Simulation summary

With GGA-PBE, we obtain for the (100) surface plane of La<sub>2</sub>NiS<sub>4</sub> (space group No. 139) (4.7 Å thick film) a density of states within about 0.2 eV of the Fermi energy of 0.654 states/eV per atom, a spin polarisation of the electronic states near the Fermi level of -31.82 % and a highest spin moment of any atom of 0.310 μ_B.